DFT results

Crystal	Space group	System	Method	Remark	Result
sinoite (Si₂N₂O)	-	vacancy-hydrogen pair (V(Si)–Hᵢ), charge -3, atom: Si with 3 N at 1.62 to 1.78 Å and 1 O at 1.67 Å, 2.9 Å from the defect	DFT (r2SCAN)	-	ground-state partial charge on silicon from Bader analysis 3.10 e; Bader charge difference Δq of Si (defective minus pristine crystal) -0.03 e
Si	Fd3̄m	cleavage along a (111) plane doped with Ge at Si sites, 1.95 Ge atoms/nm² (1 per 4 primitive surface cells), charge-neutral supercell, cleaved between atomic layers 2.36 Å apart	DFT (r2SCAN)	not checked against measurements	change in unrelaxed cleavage energy per Ge atom with respect to the pristine crystal -0.16 eV; peak tensile stress in unrelaxed cleavage 21.9 GPa; relative change in maximum cleavage stress compared with the pristine crystal -1.6 %
Ce-doped monoclinic HfO₂ (P21/c, 12.5% of cation sites) with the dopants successively filling adjacent cation planes perpendicular to the a axis of the polar phase	-	fully relaxed Hf₂₈Ce₄O₆₄ supercell	r2SCAN+rVV10	-	lattice parameter β of the monoclinic cell 98.7 °; V per cation 35.19 Å³
substitutional vanadium at the Pt site in free-standing monolayer 1T-PtSe₂	-	-	r2SCAN+rVV10 + spin-orbit coupling	such values missed their lab check	(0/+) CTL above the VBM -0.26 eV; (0/+) CTL below the CBM 1.65 eV; charge-state transition energy E(+1/0) on the absolute vacuum scale -6.01 eV; (−/0) CTL above the VBM 0.94 eV; (−/0) CTL below the CBM 0.45 eV; charge-state transition energy E(0/-1) on the absolute vacuum scale -4.81 eV
O-transfer step from adsorbed CH₂CO to the Pt(111) surface, CH₂CO* → CH₂C* + O*	-	-	r2SCAN+rVV10//rev-vdW-DF2	the same calculation in rev-vdW-DF2 missed its lab check	barrier height from the adsorbed reactant to the transition state 2.13 eV; apparent activation barrier, referenced to the gas-phase reactant 0.02 eV
bond cleavage in NH₃* to yield NH₂* and H* on Ir(111) with an acetylacetonate adlayer of 3.1 ligands nm⁻²	-	1.61 nm² cell, acac: acetylacetonate	harmonic transition-state theory on RPBE//rev-vdW-DF2	the layer rearranges into a higher form than its reference, and a lower one may exist; the layer has a lower arrangement that the search missed; the layer rearranges into a lower form than its reference; the search may have missed a lower arrangement of the layer	log10 k_fwd (s⁻¹) at 200 °C 0.3; log10 k_fwd (s⁻¹) at 300 °C 2.6; log10 k_fwd (s⁻¹) at 400 °C 4.2
sulfur atom replacing ruthenium at the Σ3 [11̄0](111) symmetric tilt grain boundary in RuAl of CsCl type	-	solute coverage of one atom per 0.62 nm²	DFT (r2SCAN)	not checked against measurements; the fracture surfaces are metastable	free-surface minus interface segregation energy per solute atom (Rice-Wang, negative = embrittling), with the most stable site on either fracture surface -2.55 eV; areal change in separation energy caused by the solute, for the most favorable site on either fracture surface -0.66 J/m^2; fracture-surface segregation energy, lowest over the sites of both surfaces, relative to substitutional solute in bulk RuAl (negative = attractive) -3.88 eV
splitting of adsorbed Si₃H₈ into adsorbed SiH₃SiH₂SiH₂ and one hydrogen adatom on the silicon-terminated (101̄1) plane of hexagonal MoSi₂	-	-	harmonic transition-state theory on r2SCAN+rVV10//rev-vdW-DF2	the same calculation in rev-vdW-DF2 missed its lab check on barriers; a bond is so stretched that an adsorbate may be little more than its pieces; the saddle has no imaginary mode on a rigid slab; the saddle is mainly another motion than the bond's breaking	log10 of the site-normalized backward rate constant in s⁻¹ at unit coverages, 300 °C -1.9
the gas-phase ion-pair formation e⁻ + RuH2 → RuH⁺ + H⁻ + e⁻	-	-	ωB97M-V//ωB97X-D3(BJ)	not checked against measurements; a ground state's spin is unsure	thermodynamic threshold (T = 0 K) 10.09 eV
Ru(0001) clean surface	-	reaction WCl5 → WCl4* + Cl* (dissociative adsorption), surface supercell of 1.01 nm²	transition-state theory on RPBE//r2SCAN+rVV10	r2SCAN+rVV10 missed its lab check on barriers	lg(k/s⁻¹), adsorbed state → TS, at 100 °C 10.8; lg(k/s⁻¹), adsorbed state → TS, at 200 °C 11.2; lg(k/s⁻¹), adsorbed state → TS, at 300 °C 11.5; lg(k/s⁻¹), adsorbed state → TS, at 400 °C 11.7
α-Al₂O₃(0001) slab with a fluorinated surface holding 10.2 F per nm²	-	ligand transfer F* + HCl → Cl* + HF, which hands Cl to a top Al atom (originally bonded to 2 O and 2 F), cell area 1.37 nm²	ωB97M-V//r2SCAN+rVV10	not checked against measurements; the starting site has a lower form	adsorption energy before reaction (negative if bound) -0.37 eV; overall reaction energy, separated reactants to separated products 0.17 eV; ΔE from separated reactants to adsorbed products, prior to desorption -0.03 eV; desorption energy of the gaseous reaction product 0.20 eV
single Ru adatom on the Ta(110) surface alloy with 25 at.% Ni in the outermost layer	-	-	DFT (PBEsol)	the added element's arrangement is assumed	d_min(adatom–Ta) at the lowest-energy adsorption site 2.39 angstrom; vertical distance above the outermost atom of the clean surface, at the minimum-energy site 1.21 angstrom; net Bader charge at the lowest-energy adsorption site -0.84 e; magnitude of the adatom's Hirshfeld magnetic moment (spin only) at the lowest-energy site 0.00 μB